DFT results

| crystal | space group | case | theory | result |
|---|---|---|---|---|
| C2H2N2O | Pnma | at 4 GPa | HSE06+D3 | longest distance from C to its first shell of neighbours 1.467 Å; change in volume -18.07 % |
| C18H12N6NiS4 | No. 2 | P = 4 GPa | r2SCAN+D3(BJ) | longest distance from C to its first shell of neighbours 1.399 Å; change in volume -14.34 % |
| C14H12Cl6Si2 | No. 2 | - | HSE06+D3 | longest distance from C to its first shell of neighbours 1.512 Å |
| C3H6N8 | P-1 | - | r2SCAN+D3(BJ) | longest distance from C to its first shell of neighbours 1.386 Å |
| C20H20S2 | No. 2 | P = 2 GPa | HSE06+D3 | longest distance from C to its first shell of neighbours 1.496 Å; change in volume -12.18 % |
| C6H16O4P2 | No. 2 | P = 8 GPa | HSE06+D3 | longest distance from C to its first shell of neighbours 1.093 Å; change in volume -22.49 % |
| PbCO3 (lead carbonate) | No. 59 | - | r2SCAN+rVV10 | longest distance from C to its first shell of neighbours 1.303 Å |
| C18H12Br4 | P-1 | at 4 GPa | r2SCAN+D3(BJ) | longest distance from C to its first shell of neighbours 1.431 Å; change in volume -18.16 % |
| C14H8S6 | No. 14 | P = 3 GPa | r2SCAN+D3(BJ) | longest distance from C to its first shell of neighbours 1.431 Å; change in volume -13.26 % |
| C10H12O8 | No. 2 | - | r2SCAN+D3(BJ) | longest distance from C to its first shell of neighbours 1.501 Å |
| C7H10O5 | No. 1 | P = 4 GPa | r2SCAN+D3(BJ) | longest distance from C to its first shell of neighbours 1.491 Å |
| C20H18 | No. 5 | +1.2% (001) biaxial strain | HSE06+D3 | longest distance from C to its first shell of neighbours 1.506 Å; strain normal to the (001) plane -2.129 % |